Calculated properties

We ran HISS on selenium replacing oxygen in monoclinic HfO2 (O site with Hf coordination number 3 and average bond distance 2.08 Å, supercell moment 0 μB for charge +4, 1 μB for charge +3, metastable atomic arrangement for charge +4) (remark: it has rearranged away from the named sites; one charge is never the lowest (negative U); such barriers missed their lab check, and real ones can be far lower) and found that its classical capture barrier from the configuration-coordinate curves (electron capture at charge +4) is 2.04 eV and its Marcus capture barrier (electron capture at charge +4) is 0.52 eV.